First-principles data

Q: What does binary-encounter-Bethe (BEB) theory on G0W0 levels//ωB97X-D3(BJ) give for gaseous GeH3(SiH3) (name: (silyl)germane) (remark: not checked against measurements)?
A: The position of the maximum in the electron ionisation cross-section is 57 eV.

Q: What does binary-encounter-Bethe (BEB) theory on G0W0 levels//ωB97X-D3(BJ) give for gaseous Si(SH)2 (name: bis(sulfanyl)silicon) (remark: not checked against measurements)?
A: The position of the maximum in the electron ionisation cross-section is 57 eV.

Task: estimate the binary-encounter-Bethe (BEB) theory on G0W0 levels//ωB97X-D3(BJ) result for gaseous GeH3(NiPr2) (name: (diisopropylamino)germane) (remark: not checked against measurements).
Answer: position of the maximum in the electron ionisation cross-section 70 eV

Task: estimate the binary-encounter-Bethe (BEB) theory on Hartree-Fock orbitals with an ωB97M-V threshold result for gaseous AsMe2(OSiMe3) (name: dimethyl(trimethylsiloxy)arsine) (remark: not checked against measurements).
Answer: position of the maximum in the electron ionisation cross-section 73 eV

Q: What does binary-encounter-Bethe (BEB) theory on G0W0 levels//ωB97X-D3(BJ) give for gaseous SeI (name: selenium monoiodide) (remark: not checked against measurements)?
A: The position of the maximum in the electron ionisation cross-section is 53 eV.

Q: What does binary-encounter-Bethe (BEB) theory on G0W0 levels//ωB97X-D3(BJ) give for gaseous Ge(CH2Ph)Cl3 (name: (benzyl)trichlorogermane) (remark: not checked against measurements)?
A: The position of the maximum in the electron ionisation cross-section is 70 eV.

Task: estimate the binary-encounter-Bethe (BEB) theory on G0W0 levels//ωB97X-D3(BJ) result for gaseous As(vinyl)3 (name: trivinylarsine) (remark: not checked against measurements).
Answer: position of the maximum in the electron ionisation cross-section 68 eV

Task: estimate the binary-encounter-Bethe (BEB) theory on G0W0 levels//ωB97X-D3(BJ) result for gaseous Se(NMe2)2 (name: bis(dimethylamido)selenium) (remark: not checked against measurements).
Answer: position of the maximum in the electron ionisation cross-section 70 eV

Task: estimate the binary-encounter-Bethe (BEB) theory on G0W0 levels//ωB97X-D3(BJ) result for gaseous B2(OH)4 (name: tetrahydroxydiboron) (remark: not checked against measurements).
Answer: position of the maximum in the electron ionisation cross-section 90 eV

Q: What does binary-encounter-Bethe (BEB) theory on G0W0 levels//ωB97X-D3(BJ) give for gaseous BMe2(SiMe3) (name: dimethyl(trimethylsilyl)borane) (remark: not checked against measurements)?
A: The position of the maximum in the electron ionisation cross-section is 68 eV.

Task: estimate the binary-encounter-Bethe (BEB) theory on G0W0 levels//ωB97X-D3(BJ) result for gaseous GeH2Br2 (name: dibromogermane) (remark: not checked against measurements).
Answer: position of the maximum in the electron ionisation cross-section 60 eV

Task: estimate the binary-encounter-Bethe (BEB) theory on G0W0 levels//ωB97X-D3(BJ) result for gaseous NCl3 (name: nitrogen trichloride) (remark: not checked against measurements).
Answer: position of the maximum in the electron ionisation cross-section 72 eV

Task: estimate the binary-encounter-Bethe (BEB) theory on Hartree-Fock orbitals with an ωB97M-V threshold result for gaseous MgCp(OSiMe3) (name: (cyclopentadienyl)(trimethylsiloxo)magnesium) (remark: not checked against measurements).
Answer: position of the maximum in the electron ionisation cross-section 73 eV

Q: What does binary-encounter-Bethe (BEB) theory on G0W0 levels//ωB97X-D3(BJ) give for gaseous SbH2Cl (name: chlorodihydridoantimony) (remark: not checked against measurements)?
A: The position of the maximum in the electron ionisation cross-section is 59 eV.

Task: estimate the binary-encounter-Bethe (BEB) theory on G0W0 levels//ωB97X-D3(BJ) result for gaseous SbFCl (name: chlorofluoroantimony) (remark: not checked against measurements).
Answer: position of the maximum in the electron ionisation cross-section 71 eV

Task: estimate the binary-encounter-Bethe (BEB) theory on G0W0 levels//ωB97X-D3(BJ) result for gaseous Te(SH) (name: (sulfanyl)tellurium) (remark: not checked against measurements).
Answer: position of the maximum in the electron ionisation cross-section 53 eV

Q: What does binary-encounter-Bethe (BEB) theory on G0W0 levels//ωB97X-D3(BJ) give for gaseous SiCl2(thf) (name: dichloro(tetrahydrofuran)silicon) (remark: not checked against measurements)?
A: The position of the maximum in the electron ionisation cross-section is 70 eV.

Task: estimate the binary-encounter-Bethe (BEB) theory on G0W0 levels//ωB97X-D3(BJ) result for gaseous GeH2(iPr) (name: dihydrido(isopropyl)germanium) (remark: not checked against measurements).
Answer: position of the maximum in the electron ionisation cross-section 65 eV

Q: What does binary-encounter-Bethe (BEB) theory on G0W0 levels//ωB97X-D3(BJ) give for gaseous In(acac) (name: (acetylacetonato)indium) (remark: not checked against measurements)?
A: The position of the maximum in the electron ionisation cross-section is 78 eV.

Q: What does binary-encounter-Bethe (BEB) theory on G0W0 levels//ωB97X-D3(BJ) give for gaseous iPrOH (name: isopropanol) (remark: not checked against measurements)?
A: The position of the maximum in the electron ionisation cross-section is 79 eV.

Q: What does binary-encounter-Bethe (BEB) theory on G0W0 levels//ωB97X-D3(BJ) give for gaseous AlH3(AsH3) (name: (arsine)trihydridoaluminium) (remark: not checked against measurements)?
A: The position of the maximum in the electron ionisation cross-section is 56 eV.

Task: estimate the binary-encounter-Bethe (BEB) theory on G0W0 levels//ωB97X-D3(BJ) result for gaseous NF (name: nitrogen monofluoride) (remark: not checked against measurements).
Answer: position of the maximum in the electron ionisation cross-section 108 eV

Task: estimate the binary-encounter-Bethe (BEB) theory on G0W0 levels//ωB97X-D3(BJ) result for gaseous HN3 (name: hydrazoic acid) (remark: not checked against measurements).
Answer: position of the maximum in the electron ionisation cross-section 88 eV

Q: What does binary-encounter-Bethe (BEB) theory on G0W0 levels//ωB97X-D3(BJ) give for gaseous CFClBr2 (name: dibromochlorofluoromethane) (remark: not checked against measurements)?
A: The position of the maximum in the electron ionisation cross-section is 72 eV.